Simulation summary

ordered HfSe2Br1.5Cl0.5 (P1) was studied in rVV10, where its me* equals 1.21 m_e.

ordered Cd0.25Zn0.75S0.75Se0.25 (R3m) was studied in r²SCAN, where its me* equals 0.17 m_e.

Al2 As3 Ga1 (C2221) was studied in r²SCAN (remark: doubtful), where its me* equals 0.35 m_e.

Within BLYP, Au1 P1 Sr2 (R3m) is found to have a me* of 0.35 m_e.